Computed values

Within r2SCAN, a neutral As-on-S antisite (site 1 of 2) in La4GeAsS2 in P2/m (32-atom cell) is found to have a DOS within ~0.4 eV of EF of 0.243 states/eV per atom.

Within optB88-vdW, a freestanding sheet of rhombohedral hafnium disulphide in R-3m (2 layers) is found to have a hole conductivity effective mass (directional harmonic mean) of 0.260 m0.

Within BEEF-vdW, the (0001) rhombohedral TiZn6 surface in R-3m (13.8 Å film) (remark: doubtful: it includes the strain energy of another functional's geometry) is found to have a surface energy σ of 1.1 J/m^2.

AgGeSeS2 in C2/m was studied in OFR2, where its DOS within ~0.2 eV of EF equals 0.603 states/eV per atom.

A neutral P interstitial in Ti5P3 in P63/mcm (32-atom cell, P-rich) was studied in TM (remark: doubtful: it includes the strain energy of another functional's geometry), where its E_form equals -1.7 eV.

the (10-10) hexagonal MoNi2 surface in P6/mmm (10.5 Å film) was studied in PBEsol, where its work function equals 4.9 eV.

Within HSE12s, the (100) tetragonal As2Cu2Sr surface in P4/nmm (4.2 Å film) is found to have a DOS within ~0.2 eV of EF of 0.329 states/eV per atom.

Within PBEsol, F substituting for N in Nb2WCN2 in P-6m2 (1 in 8) is found to have an energy of substitution of 2.0 eV.

Within r2SCAN, a neutral C interstitial in Y6CSe5 in C2/m (36-atom cell, from the pure elements) is found to have an E_form of -0.6 eV.

A neutral gallium-on-cobalt antisite (GaCo) in tetragonal Co4Fe3Ga in P4/mmm (32-atom cell) was studied in PBEsol, where its DOS within ~0.4 eV of EF equals 0.754 states/eV per atom, its spin polarization near the Fermi level equals -49.12 %, its cell spin magnetic moment equals 54.52 Bohr magnetons and its largest single-site spin moment (m_max) equals 2.766 Bohr magnetons.

body-centered cubic molybdenum was studied in PBEsol, where its DOS within ~0.4 eV of EF equals 0.664 states/eV per atom.

the (10-11) rhombohedral Bi3Mn2 surface in R-3c (8.5 Å film) was studied in HSE06, where its work function equals 4.1 eV.